First-principles data

* Sr3NiNb2O9 [P-3m1]: DFT-PBEsol volume 12.5 Å³/atom
* BaIn6Si2 [P4/mmm]: DFT-PBEsol density of states within about 0.2 eV of the Fermi level 0.481 states/eV per atom, elastic constant C11 47.61 GPa, elastic constant C12 52.26 GPa, elastic constant C13 41.42 GPa, elastic constant C33 60.85 GPa, elastic constant C44 16.18 GPa